## one-layer AlInSSe2 sheet isostructural with α-In2Se3, atomic layers Se-Al-S-In-Se counted from the bottom, polar AbBaC arrangement at its own equilibrium lattice, where the polar form has its tetrahedrally coordinated metal below
r²SCAN+rVV10 results
remark: not checked against measurements
total energy referenced to the polar state: 2.16 meV per 5-atom cell

## monolayer α-In2Se3-type Al2SeTe2 whose planes run Se, Al, Te, Al, Te from the bottom, relative to the polar form with its fourfold metal at the bottom, AbCaB form (both metals sixfold, middle anion centred), on the polar lattice
r²SCAN results
remark: not checked against measurements
total energy referenced to the polar state: 287.90 meV per 5-atom cell

## monolayer of AlInTe3 adopting the α-In2Se3 structure, layer sequence Te–In–Te–Al–Te from top to bottom, polar AbBaC arrangement at its own equilibrium lattice, where the polar form has its tetrahedrally coordinated metal below
r²SCAN+rVV10 results
remark: not checked against measurements
total energy referenced to the polar state: -1.11 meV per 5-atom cell

## α-In2Se3-type monolayer Ga2SeTe2 (Te-Ga-Se-Ga-Te, bottom to top), lowest form kept from a search in a 1×1 cell, on the polar form's lattice, space group Amm2
r²SCAN+rVV10 results
remark: not checked against measurements; the gap closes away from the polar form, so it's sensitive to the k-mesh; the polar form has no barrier to reversal; only roughly relaxed, and may have returned to the polar or another known form
total energy referenced to the polar state: -146.00 meV per 5-atom cell